{"compound": "PrCuGe₂", "space_group": "Cmcm", "system": "(111) surface", "method": "r2SCAN", "work function [eV]": 3.63}
{"compound": "Al2Ge2O7", "space_group": "C2/c", "method": "HSE06", "calculated minimum direct band gap [eV]": 5.62}
{"compound": "GaSb (gallium(III) antimonide)", "method": "r2SCAN+rVV10", "calculated bandgap [eV]": 0.52, "experiment": "band gap = 0.7 eV (cubic, 300 K)"}
{"compound": "Mn₂Co₃Al", "space_group": "P-3m1", "system": "(10-13) surface", "method": "r2SCAN", "work function [eV]": 4.46}
{"compound": "VSbO₅", "space_group": "C2/c", "method": "HSE06", "enthalpy of formation [eV/atom]": -1.85}
{"compound": "NiCrTiS₄", "space_group": "Cm", "method": "r2SCAN", "shear modulus [GPa]": 51, "elastic modulus [GPa]": 125}
{"compound": "NaCuO", "space_group": "I4/mmm", "method": "DD-r2SCANH with spin-orbit coupling", "calculated bandgap [eV]": 3.33}
{"compound": "AgZnGaTe₃", "space_group": "C222₁", "method": "r2SCAN", "shear modulus [GPa]": 20, "elastic modulus [GPa]": 53}
{"compound": "NaFe₃O₅", "space_group": "Pnnm", "method": "HSE06 fit to orders, Monte Carlo", "remark": "classical, and 487 K with the quantum factor", "Néel point from a fit to magnetic orders with the HSE06 hybrid functional [K]": 348}
{"compound": "Au₂Bi", "space_group": "Fd-3m", "system": "(100) surface", "method": "r2SCAN", "remark": "perhaps lowered by a distortion", "surface energy σ [J/m^2]": 0.73}
{"compound": "Li₃ScCl₆", "space_group": "C2", "method": "r2SCAN", "density ρ [g/cm3]": 2.22, "energy relative to the most stable decomposition products [meV per atom]": 1, "cohesive energy E_c [eV/atom]": 3.87}
{"compound": "AgCuI₂", "space_group": "I-42d", "method": "r2SCAN", "ΔE (α-NaFeO₂ type − this phase) [meV per atom]": 138}
{"compound": "CaAg₂Se₂", "space_group": "P-3m1", "method": "r2SCAN", "density ρ [g/cm3]": 5.94, "energy relative to the most stable decomposition products [meV per atom]": 14, "cohesive energy E_c [eV/atom]": 3.57}
{"compound": "Al₂SeS₂", "space_group": "Cc", "method": "diffusion Monte Carlo on cohesion (with LDA's fixed nodes)", "E_coh (DMC) [eV/atom]": 4.30}
{"compound": "Mn₂Al₁₃", "space_group": "P-1", "system": "(010) surface", "method": "r2SCAN", "surface energy σ [J/m^2]": 1.06}
{"compound": "Cs₂NaAl₃F₁₂", "space_group": "R-3m", "method": "diffusion Monte Carlo on cohesion (with LDA's fixed nodes, against r2SCAN)", "cohesive energy correction ΔE_coh from diffusion quantum Monte Carlo [eV/atom]": 0.05}
{"compound": "Na2PdS2", "space_group": "Cmc21", "method": "a photovoltaic cell's simulation (drift-diffusion, with HSE06's gap and AMSET on r2SCAN's bands)", "PCE under a 405 nm laser [%]": 44.7, "FF under 405 nm laser irradiation [%]": 87, "short-circuit responsivity under a 405 nm laser [mA/W]": 322, "V_oc under 405 nm laser irradiation [V]": 1.59}
{"compound": "Ca3N2", "space_group": "Ia-3", "method": "diffusion Monte Carlo on cohesion (with LDA's fixed nodes)", "E_coh (DMC) [eV/atom]": 3.85}
{"compound": "Ti₂Fe₄Al₃", "space_group": "R-3m", "system": "j: 0.95, double counting: fixed, bands: r2scan, kelvin: 600", "method": "r2SCAN+DMFT at 600 K with J = 0.95 eV and a fixed double counting", "minimum of the magnetic-ion character at the VBM and at the CBM (DMFT, 0 if gapless or if the gap is set by a wide band) [%]": 0.00}
{"compound": "Cu₂FeO₂(BO₃) ludwigite", "method": "r2SCAN+U", "maximum local magnetic moment [Bohr magnetons]": 3.99, "volume magnetization μ_0M [T]": 0.00, "lowest energy among non-FM spin configurations, referenced to FM [meV per magnetic atom]": -51}
{"compound": "Ir₃Ge", "space_group": "I4/mcm", "method": "r2SCAN", "density ρ [g/cm3]": 18.89, "energy relative to the most stable decomposition products [meV per atom]": 71, "cohesive energy E_c [eV/atom]": 6.41, "D(E_F) [per eV per atom]": 0.58}
{"compound": "Tb₂FeGa₆", "space_group": "Fm-3m", "method": "r2SCAN", "density ρ [g/cm3]": 8.10, "energy relative to the most stable decomposition products [meV per atom]": 11, "D(E_F) [per eV per atom]": 0.31}
{"compound": "V₄Mo₂O₁₃", "space_group": "P1", "method": "r2SCAN+U", "remark": "the magnetic order is undecided", "net magnetic moment μ [Bohr magnetons per atom]": 0.32}
{"compound": "SrCaTi₂O₆", "space_group": "Cmcm", "system": "(201) surface", "method": "r2SCAN", "surface energy σ [J/m^2]": 1.22}
{"compound": "ullmannite-type PdSbS", "method": "r2SCAN", "enthalpy of formation [eV/atom]": -0.45}
{"compound": "La₃Te₄", "space_group": "I-43d", "method": "PBEsol", "net magnetic moment μ [Bohr magnetons per atom]": 0.00}
{"compound": "Ba₂SrPd", "space_group": "Immm", "method": "r2SCAN", "K_0 [GPa]": 13}
{"compound": "GdMnO3", "space_group": "Pnma", "method": "r2SCAN+U", "shear modulus [GPa]": 75, "elastic modulus [GPa]": 196}
{"compound": "Mg₄VO₅", "space_group": "C2/m", "method": "r2SCAN+U", "density ρ [g/cm3]": 4.00, "energy relative to the most stable decomposition products [meV per atom]": 4}
{"compound": "sodalite-type C4A3", "method": "diffusion Monte Carlo on cohesion (with LDA's fixed nodes, against r2SCAN)", "cohesive energy correction ΔE_coh from diffusion quantum Monte Carlo [eV/atom]": -0.03}
{"compound": "Ti₄Os₃Be", "space_group": "P4/mmm", "system": "(103) surface", "method": "r2SCAN", "surface energy σ [J/m^2]": 3.06}
{"compound": "Ca3Zn2Ge3", "space_group": "Cmcm", "system": "share: 50", "method": "HSE06 with 50% exact exchange", "energy gap E_g from HSE06 with a mixing parameter of 50% [eV]": 0.00}